1. InGaZnO4 with an amorphous structure, O atom (bonded to 2 In and 1 Ga; 3.63 Å from the defect) at an O vacancy (charge +2; the missing O was bonded to 1 Ga and 2 Zn; nearest metals Zn at 2.6 Å, Zn at 2.8 Å, Zn at 2.9 Å, Ga at 2.9 Å and Ga at 3.5 Å): DFT-r2SCAN (remark: such values missed their lab check; a learned potential made the glass) C_Q (e²qQ/h) of ¹⁷O 5.47 MHz, electric-field-gradient (EFG) asymmetry η 0.38
2. amorphous multicomponent oxide with In, Ga and Zn cations in a mole ratio of 1:2:1, O atom (bonded to 2 In and 1 Ga; 3.05 Å from the defect) at interstitial H (charge -1; as a hydroxyl; nearest metals In at 2.5 Å, In at 2.6 Å, In at 2.6 Å, Ga at 2.9 Å and In at 3.0 Å): HSE06 on r2SCAN geometries (remark: such values missed their lab check; a learned potential made the glass; it may ionize in a larger cell; metals trap two of the electrons, and in HSE06 such forms are almost never as stable as charge +1; includes a lasting rearrangement of the glass; the sign means little, as η is near 1) C_Q (e²qQ/h) of ¹⁷O 3.27 MHz
3. In2O3 with an amorphous structure, O atom (bonded to 4 In at 2.17 to 2.49 Å), pristine, quenched model 2: r2SCAN with semicore states (remark: such values missed their lab check; a learned potential made the glass) C_Q (e²qQ/h) of ¹⁷O 1.53 MHz
4. amorphous multicomponent oxide with In, Ga and Zn cations in a mole ratio of 1:1:4, O atom (bonded to 1 In and 3 Zn; 2.75 Å from the defect) at an O vacancy holding two H (charge 0; as two H on metals; the missing O was bonded to 4 Zn; nearest metals Zn at 1.9 Å, Zn at 2.0 Å, Zn at 2.1 Å, Zn at 2.1 Å and Zn at 3.7 Å): LAK on r2SCAN geometries (remark: such values missed their lab check; a learned potential made the glass; includes a lasting rearrangement of the glass) C_Q (e²qQ/h) of ¹⁷O 2.16 MHz
5. amorphous multicomponent oxide with In, Ga and Zn cations in a mole ratio of 1:1:2, O atom (bonded to 2 Ga and 1 Zn; 3.34 Å from the defect) at an O vacancy holding one H (charge +1; as H on metal; the missing O was bonded to 1 In, 1 Ga and 2 Zn; nearest metals Zn at 1.9 Å, Zn at 1.9 Å, In at 2.3 Å, Ga at 2.9 Å and Ga at 3.6 Å): DFT-r2SCAN (remark: such values missed their lab check; a learned potential made the glass) C_Q (e²qQ/h) of ¹⁷O 5.73 MHz, electric-field-gradient (EFG) asymmetry η 0.51
6. amorphous multicomponent oxide with In, Ga and Zn cations in a mole ratio of 1:3:6, O atom (neighbours Ga at 1.91 Å (which has 3 O), Ga at 1.94 Å (4 O), Zn at 2.02 Å (4 O), Zn at 2.04 Å (5 O); 2.7 Å from the defect) at interstitial H (charge -1; as H on metal; nearest metals Ga at 1.6 Å, In at 2.4 Å, Zn at 2.9 Å, Ga at 2.9 Å and Ga at 3.0 Å): HSE06 on r2SCAN geometries (remark: such values missed their lab check; a learned potential made the glass; usually not the lowest form at this charge) C_Q (e²qQ/h) of ¹⁷O -2.42 MHz, electric-field-gradient (EFG) asymmetry η 0.32
7. amorphous Ga2O3, O atom (bonded to 3 Ga at 1.85 to 2.01 Å) (the higher in coupling of 2 such), defect-free, quenched sample 2: LAK on r2SCAN geometries (remark: such values missed their lab check; a learned potential made the glass) C_Q (e²qQ/h) of ¹⁷O 4.57 MHz
8. amorphous multicomponent oxide with In, Ga and Zn cations in a mole ratio of 2:1:1, O atom (bonded to 3 In; 3.04 Å from the defect) at an O vacancy (charge 0; the missing O was bonded to 3 In; nearest metals In at 1.7 Å, In at 1.9 Å, In at 2.3 Å, In at 3.1 Å and Ga at 3.3 Å): LAK on r2SCAN geometries (remark: such values missed their lab check; a learned potential made the glass) C_Q (e²qQ/h) of ¹⁷O 3.57 MHz
9. amorphous multicomponent oxide with In, Ga and Zn cations in a mole ratio of 2:2:1, O atom (bonded to 4 In; 3.66 Å from the defect) at interstitial H (charge +1; as a hydroxyl; nearest metals Ga at 2.4 Å, In at 2.5 Å, Ga at 2.7 Å, Ga at 2.8 Å and In at 3.2 Å): DFT-r2SCAN (remark: such values missed their lab check; a learned potential made the glass; the sign means little, as η is near 1) C_Q (e²qQ/h) of ¹⁷O -1.96 MHz, electric-field-gradient (EFG) asymmetry η 0.91
10. amorphous GaZnO_x (Ga/Zn = 1/1), O atom (bonded to 3 Ga at 1.85 to 2.01 Å), pristine, quenched model 2: LAK on r2SCAN geometries (remark: such values missed their lab check; a learned potential made the glass) C_Q (e²qQ/h) of ¹⁷O 5.82 MHz
11. amorphous multicomponent oxide with In, Ga and Zn cations in a mole ratio of 1:3:2, O atom (bonded to 2 Ga and 1 Zn; to 3 Ga without the defect; 1.59 Å from the defect) at an O vacancy holding one H (charge +1; as H on metal; the missing O was bonded to 2 Ga and 1 Zn; nearest metals Ga at 1.7 Å, Zn at 1.9 Å, Ga at 2.1 Å, Ga at 2.9 Å and In at 3.5 Å): HSE06 on r2SCAN geometries (remark: such values missed their lab check; a learned potential made the glass) C_Q (e²qQ/h) of ¹⁷O 5.24 MHz
12. amorphous multicomponent oxide with In, Ga and Zn cations in a mole ratio of 4:2:3, O atom (bonded to 1 In, 1 Ga and 1 Zn at 1.89 to 2.08 Å), pristine, quenched model 1: r2SCAN with semicore states (remark: such values missed their lab check; a learned potential made the glass) C_Q (e²qQ/h) of ¹⁷O -2.15 MHz
13. amorphous In-Zn oxide (In:Zn = 1:3), O atom (bonded to 2 In and 2 Zn at 2.00 to 2.16 Å), defect-free, quenched sample 1: DFT-r2SCAN (remark: such values missed their lab check; a learned potential made the glass) C_Q (e²qQ/h) of ¹⁷O -1.24 MHz, electric-field-gradient (EFG) asymmetry η 0.84
14. amorphous multicomponent oxide with In, Ga and Zn cations in a mole ratio of 2:1:3, O atom (bonded to 3 In and 1 Ga; to 2 In and 1 Ga without the defect; 2.34 Å from the defect) at an O vacancy holding two H (charge +2; as one H on metal and a hydroxyl; the missing O was bonded to 1 In and 3 Zn; nearest metals Zn at 1.7 Å, Zn at 2.2 Å, Zn at 2.2 Å, In at 2.5 Å and Zn at 3.0 Å): LAK on r2SCAN geometries (remark: such values missed their lab check; a learned potential made the glass) C_Q (e²qQ/h) of ¹⁷O 2.59 MHz
15. amorphous multicomponent oxide with In, Ga and Zn cations in a mole ratio of 3:1:2, O atom (bonded to 4 In; 2.66 Å from the defect) at interstitial H (charge -1; as a hydroxyl; nearest metals In at 2.3 Å, In at 2.4 Å, In at 2.4 Å, In at 2.8 Å and In at 2.9 Å): DFT-r2SCAN (remark: such values missed their lab check; a learned potential made the glass; it may ionize in a larger cell; metals trap two of the electrons, and in HSE06 such forms are almost never as stable as charge +1) C_Q (e²qQ/h) of ¹⁷O -2.70 MHz, electric-field-gradient (EFG) asymmetry η 0.63
16. amorphous In-Ga-Zn oxide (In:Ga:Zn = 5:1:6), O atom (bonded to 3 In and 1 Ga at 1.90 to 2.41 Å), defect-free, quenched sample 3: HSE06 on r2SCAN geometries (remark: such values missed their lab check; a learned potential made the glass) C_Q (e²qQ/h) of ¹⁷O 2.85 MHz
17. amorphous multicomponent oxide with In, Ga and Zn cations in a mole ratio of 3:1:1, O atom (bonded to 1 In, 1 Ga and 2 Zn at 1.95 to 2.13 Å), pristine, quenched model 1: LAK on r2SCAN geometries (remark: such values missed their lab check; a learned potential made the glass) C_Q (e²qQ/h) of ¹⁷O 1.93 MHz
18. amorphous Ga-Zn oxide (Ga:Zn = 1:5), O atom (bonded to 4 Zn; 3.87 Å from the defect) at an O vacancy holding two H (charge +2; as one H on metal and a hydroxyl; the missing O was bonded to 2 Ga and 1 Zn; nearest metals Ga at 1.4 Å, Zn at 1.9 Å, Ga at 2.3 Å, Zn at 3.6 Å and Zn at 3.6 Å): HSE06 on r2SCAN geometries (remark: such values missed their lab check; a learned potential made the glass; includes a lasting rearrangement of the glass) C_Q (e²qQ/h) of ¹⁷O 3.55 MHz
19. amorphous In-Ga-Zn oxide (In:Ga:Zn = 2:1:2), O atom (bonded to 2 Ga and 2 Zn; 3.40 Å from the defect) at interstitial H (charge -1; as H on metal; nearest metals Zn at 1.8 Å, In at 1.8 Å, Zn at 3.0 Å, Ga at 3.0 Å and In at 3.0 Å): LAK on r2SCAN geometries (remark: such values missed their lab check; a learned potential made the glass; usually not the lowest form at this charge; includes a lasting rearrangement of the glass) C_Q (e²qQ/h) of ¹⁷O -3.02 MHz
20. amorphous InGaO_x (In/Ga = 3/1), O atom (bonded to 4 In; 3.71 Å from the defect) at an O vacancy holding one H (charge +1; as H on metal; the missing O was bonded to 3 In and 1 Ga; nearest metals Ga at 1.7 Å, In at 2.2 Å, In at 2.5 Å, Ga at 3.3 Å and In at 3.4 Å): LAK on r2SCAN geometries (remark: such values missed their lab check; a learned potential made the glass) C_Q (e²qQ/h) of ¹⁷O -2.33 MHz
21. amorphous InZnO_x (In/Zn = 1/2), O atom (bonded to 2 In and 2 Zn at 1.96 to 2.23 Å), pristine, quenched model 1: r2SCAN with semicore states (remark: such values missed their lab check; a learned potential made the glass) C_Q (e²qQ/h) of ¹⁷O -1.76 MHz
22. amorphous InZnO_x (In/Zn = 1/1), O atom (bonded to 2 In and 1 Zn; 3.16 Å from the defect) at interstitial H (charge +1; as a hydroxyl; nearest metals Zn at 2.4 Å, In at 2.5 Å, Zn at 2.6 Å, In at 2.6 Å and In at 2.7 Å): HSE06 on r2SCAN geometries (remark: such values missed their lab check; a learned potential made the glass; the sign means little, as η is near 1) C_Q (e²qQ/h) of ¹⁷O -3.96 MHz